Simulation summary

NiAu3 (110) in P4/mmm, No. 123, t_film = 4.1 Å by r2SCAN → magnetic moment per atom 0.28 Bohr magnetons per atom
FeCuO3 in R-3 by PBEsol (remark: not the ground state) → magnetic moment per atom 0.56 Bohr magnetons per atom
ZrCo2As2 in P4/nmm, No. 129 by MS0 → magnetic moment per atom 0.13 Bohr magnetons per atom
Dy2Pd2Cd in P4/mbm, No. 127 by HSE06 → magnetic moment per atom 2.08 Bohr magnetons per atom
Fe2Co in I4/mmm by PBEsol → magnetic moment per atom 2.30 Bohr magnetons per atom
TiCu2F8 in P-3m1, No. 164 by PBEsol → magnetic moment per atom 0.04 Bohr magnetons per atom
LaSnO, slab model of the (100) surface, ~10 Å thick, indexed on the ordered crystal's axes, outermost La replaced by Gd by r2SCAN → magnetic moment per atom 0.93 Bohr magnetons per atom
Mn3Co in Fm-3m, No. 225 by r2SCAN → magnetic moment per atom 3.08 Bohr magnetons per atom
Rb2NiCl5 (100) in I4mm, No. 107, t_film = 17.6 Å by LDA → magnetic moment per atom 0.12 Bohr magnetons per atom
ZrMnZn4 in F-43m, No. 216 by PBEsol → magnetic moment per atom 0.17 Bohr magnetons per atom
Cu4MnTe2Se2 in C2, No. 5 by r2SCAN → magnetic moment per atom 0.38 Bohr magnetons per atom
CoPd5 in Cmmm, No. 65 by HSE06 → magnetic moment per atom 0.68 Bohr magnetons per atom
Nb2Cu, slab model of the (001) surface, ca. 9 Å thick, outermost niobium exchanged for vanadium by HISS → magnetic moment per atom 0.76 Bohr magnetons per atom
Cs2KMoCl6 in Fm-3m, No. 225 by optPBE-vdW → magnetic moment per atom 0.30 Bohr magnetons per atom
LaVNiP2 in I-4m2, No. 119 by optPBE-vdW → magnetic moment per atom 0.33 Bohr magnetons per atom
Fe3PdNi6 (010) in P21/m, No. 11, t_film = 8.1 Å by r2SCAN → magnetic moment per atom 1.41 Bohr magnetons per atom
NaMnSi2O6 pyroxene by r²SCAN+rVV10 → magnetic moment per atom 0.40 Bohr magnetons per atom
Rh3Co4 in Imm2, No. 44 by PBEsol → magnetic moment per atom 1.01 Bohr magnetons per atom
CoPd2 (001) in Immm, No. 71, t_film = 16.2 Å by PBEsol → magnetic moment per atom 0.90 Bohr magnetons per atom
GdAlO3 perovskite in Pnma, (100) surface, 10.6 Å film by EV93 → magnetic moment per atom 1.40 Bohr magnetons per atom
MnPtF6 in R-3, (10-10) surface, 4.5 Å film by r2SCAN (remark: not the ground state) → magnetic moment per atom 0.46 Bohr magnetons per atom
CsRbCdNiF6 in F-43m by LMBJ (remark: not the ground state) → magnetic moment per atom 0.20 Bohr magnetons per atom
Ba2CoN2 in C2/m, No. 12 by vdW-DF-cx → magnetic moment per atom 0.19 Bohr magnetons per atom
MgMnRhPt (110) in F-43m, No. 216, t_film = 8.6 Å by PBEsol → magnetic moment per atom 1.07 Bohr magnetons per atom